Calculated properties

[DFT (r2SCAN)] WMnB2 (Amm2): magnetic moment = 0.00 μ_B/atom